r²SCAN+rVV10//rev-vdW-DF2 predicts that the reaction AlH(N(CH3)3)* → AlH* + N(CH3)3* on Al-terminated D023-ZrAl3(110) (remark: this method puts whole depositions too far uphill) has a reaction energy E_rxn, non-interacting separate adsorbates of -0.12 eV. rev-vdW-DF2 gives the reaction SiH3CH3* → CH3* + SiH3* on Si-terminated NbSi2(10-12) precovered with 7.8 CH3O per nm² (1.53 nm² cell) (remark: not checked against measurements; the surface itself rearranges; an adsorbed state may be short-lived; the layer rearranges into a higher form than its reference, and a lower one may exist) a reaction energy E_rxn, non-interacting separate adsorbates of 0.83 eV. HSE06-D3(BJ)//r²SCAN+rVV10 gives the etch step *GaF2 + *N + HF(g) + H2O(g) → *GaF2-F + *N-H + H2O(g), where F is shared with Ga (HF splitting its H-F bond over GaF2 and N, with H2O as the proton's relay) on GaN (0001) slab carrying 0.75 F per top Ga (A = 1.05 nm² per surface cell) (remark: not checked against measurements; other bonds change too; the polar slab has an unscreened field) a ΔE (separated reactants → separated products) of -0.64 eV. ωB97M-V//r²SCAN+rVV10 gives the ligand transfer F* + BCl3 → Cl* + BFCl2, which hands Cl to a top Ga atom (originally bonded to 5 F; already with 1 Cl in place of as many F) on GaF3(01-12) at its fivefold site (2.01 nm² cell) (remark: not checked against measurements; other bonds change too) an energy of reaction from the isolated reactants to the adsorbed products, without desorption of -1.21 eV. optB88-vdW//rev-vdW-DF2 gives the reaction AlH2(Me-amd)* → AlH2* + Me-amd* on Al-terminated NiAl(100) (Me-amd: N,N'-dimethylacetamidinate) (remark: this method puts whole depositions too far uphill) a reaction energy E_rxn, non-interacting separate adsorbates of 0.16 eV. rev-vdW-DF2 on r²SCAN+rVV10 geometries gives the reaction Ga-O + HCl → Ga-Cl + H-O of one molecule with one Ga-O bond in glassy InGaZnO4 (at a typical 1.87 Å Ga–O bond (attacked Ga with CN = 5 to O, leaving O bound to 1 Ga + 2 Zn + 1 In, angles 103°, 106° and 131° to the bond)) (remark: the same calculation in r2SCAN+rVV10 missed its lab check on reaction energies; a learned potential made the glass; other bonds change too; the search is unsure in glasses with a metal; the molecule falls apart with no barrier; the attacked bond doesn't fully break) an energy of the product minus that of the free molecule plus the empty glass of 1.75 eV. RPBE//r²SCAN+rVV10 predicts that the reaction Si2H5* + H* → SiH2* + SiH4(g) (elimination from an adsorbed fragment; the group's SiH3 leaves with the other site's H, and its Si atom bonds to that site) at the two atoms of one dimer (Ge-Si2H5 and Ge-H) on otherwise hydrogen-covered germanium (001)-(2×1) surface (lateral cell area of 2.56 nm²) (remark: not checked against measurements) has a reaction energy to the separated products of 0.92 eV, a reaction energy ΔE before by-product desorption, products adsorbed of 1.11 eV and an energy required to desorb the gaseous product of -0.19 eV. r²SCAN+rVV10//rev-vdW-DF2 gives SiF2I2* → SiFI2* + F* on Si-terminated ZrSi2(021) (c < a < b) (remark: not checked against measurements) a reaction energy E_rxn, non-interacting separate adsorbates of -1.07 eV. r²SCAN+rVV10//rev-vdW-DF2 gives scission of surface-bound SiCl3CH3 into surface-bound CH3 and SiCl3 on Co(0001) (remark: not checked against measurements) a reaction energy E_rxn, non-interacting separate adsorbates of -0.81 eV. rev-vdW-DF2 gives the reaction AlClI* → AlCl* + I* on Al-terminated Ni2Al3(10-11) (remark: this method puts whole depositions too far uphill) a reaction energy E_rxn, non-interacting separate adsorbates of -0.55 eV. rev-vdW-DF2 predicts that ligand dissociation on Al/Ru-terminated RuAl(110) (*Ru(cyclo[CH2CHCHCHCHCH])(C6H6) → *Ru(C6H6) + *cyclo[CH2CHCHCHCHCH]) (remark: this method puts whole depositions too far uphill; an adsorbate's ring lies on the surface, and has nearly left its metal) has a reaction energy E_rxn, non-interacting separate adsorbates of -0.96 eV. rev-vdW-DF2 gives the reaction Ta(NH2)(Cp)* → Ta(NH2)* + (Cp)* on N-terminated ε-TaN(10-11) (remark: this method puts whole depositions too far uphill) a reaction energy E_rxn, non-interacting separate adsorbates of 0.72 eV. rev-vdW-DF2 on r²SCAN+rVV10 geometries predicts that the reaction W-O + HCl → W-Cl + H-O of one molecule with one W-O bond in glassy WO3 (at one 1.7 Å bond picked for a low transition state, with the attacked W bonded to 4 O, and the leaving O to 1 W) (remark: the same calculation in r2SCAN+rVV10 missed its lab check on reaction energies; a learned potential made the glass; other bonds change too; its cells are open ones, with large voids; the search is unsure in glasses with a metal; the molecule splits at another bond first; the attacked bond doesn't fully break) has an energy of the product minus that of the free molecule plus the empty glass of -1.02 eV. HSE06-D3(BJ)//r²SCAN+rVV10 predicts that the reaction O-H* + AlBr3 → O-AlBr2* + HBr (first ligand exchange) on hydroxylated monoclinic HfO2(-111), with 2.3 terminal OH and 2.3 bridging OH per nm² (1.31 nm² cell) (remark: not checked against measurements; other bonds change too) has a reaction energy with reactants and products at infinite separation of -2.26 eV. r²SCAN+rVV10//rev-vdW-DF2 gives hydrogen loss from adsorbed Si3H8 (Si3H8* → SiH3SiHSiH3* + H*) on the Ni/Si-terminated NiSi(010) slab with bulk axes b < a < c (remark: not checked against measurements; an adsorbate has partly split; the surface itself rearranges) a reaction energy E_rxn, non-interacting separate adsorbates of -1.33 eV. HSE06-D3(BJ)//r²SCAN+rVV10 gives the reaction O-H* + O-Ni(acac)* → (O)2Ni* + Hacac (later ligand exchange; following O-H* + Ni(acac)2 → O-Ni(acac)* + Hacac; the grafted Ni is bonded to one O, one OH and one Si of the surface) on amorphous SiO2 with a surface OH concentration of 4.1 per nm² (lateral cell area of 1.45 nm²) (remark: not checked against measurements; a second program differs on some of this step's energies; a structure isn't fully relaxed; one patch of a glass that a learned potential made) a reaction energy ΔE before by-product desorption, products adsorbed of 0.87 eV. r²SCAN+rVV10//rev-vdW-DF2 predicts that the reaction SiCl* → Cl* + Si* on Si-terminated NiSi2(111) precovered with 15.6 Si per nm² (lateral cell area: 1.15 nm²) (remark: not checked against measurements; the surface itself rearranges) has a reaction energy E_rxn, non-interacting separate adsorbates of 0.21 eV. rev-vdW-DF2//r²SCAN+rVV10 gives the etch step *ReBr3 + *Br → ReBr4(g) (the Re is an adatom, and takes Br from the terrace) on Re(0001) with 3.8 Br per nm² on its terrace (1.05 nm² cell) (remark: not checked against measurements; other bonds change too; the open-shell product is less sure) a reaction energy including product desorption of 5.76 eV and an E_des(product) of 5.74 eV. ωB97M-V//r²SCAN+rVV10 predicts that the reaction H* + H* → H2(g) (recombinative desorption) at two bonded surface atoms (Ga-H and P-H) on otherwise clean GaAs(110) (1.35 nm² cell) (remark: not checked against measurements) has a reaction energy to the separated products of 0.56 eV, a reaction energy ΔE before by-product desorption, products adsorbed of 0.44 eV and an energy required to desorb the gaseous product of 0.12 eV. optB88-vdW//rev-vdW-DF2 predicts that SiH4* → SiH3* + H* on Ru(0001) precovered with 11.8 F/nm² (lateral cell area: 1.02 nm²) (remark: not checked against measurements; an adsorbed state may be short-lived) has a reaction energy E_rxn, non-interacting separate adsorbates of 0.02 eV. PBE0-D3(BJ) on r²SCAN+rVV10 geometries predicts that the reaction Al-O + HCl → Al-Cl + H-O of one molecule with one Al-O bond in glassy Zr2Al2O7 (one reaction site chosen for a low transition state: 1.78 Å bond, attacked Al 4-fold coordinated by O, leaving O linked to 1 Al and 2 Zr, making angles of 93° and 104° with the bond) (remark: the same calculation in r2SCAN+rVV10 missed its lab check on reaction energies; a learned potential made the glass; other bonds change too; the search is unsure in glasses with a metal; the molecule falls apart with no barrier; the attacked bond doesn't fully break) has an energy of the product minus that of the free molecule plus the empty glass of -0.27 eV. optB88-vdW//rev-vdW-DF2 gives the reaction Hf(NH3)CpCl* → Hf(NH2)CpCl* + H* on Hf/N-terminated HfN(100) (remark: this method puts whole depositions too far uphill) a reaction energy E_rxn, non-interacting separate adsorbates of -1.81 eV. optB88-vdW//rev-vdW-DF2 gives the reaction SiHCl3* → SiHCl2* + Cl* on Co/Si-terminated CoSi(100) precovered with 3.4 CO per nm² (1.17 nm² cell) (remark: not checked against measurements; an adsorbed state may be short-lived) a reaction energy E_rxn, non-interacting separate adsorbates of -0.26 eV. rev-vdW-DF2 on r²SCAN+rVV10 geometries gives the reaction Si-H + HBr → Si-Br + H2 of one molecule with one Si-H bond in hydrogenated amorphous SiC with 42 atomic percent hydrogen (simulated as Si40C44H60) (average of 3 typical bonds) (remark: the same calculation in r2SCAN+rVV10 missed its lab check on reaction energies; the glass is a bond-switching model; at some sites it includes a lasting rearrangement of the glass) a reaction energy E_rxn (w.r.t. the isolated molecule and bare glass, by-product outgassed, negative if downhill) of -0.17 eV.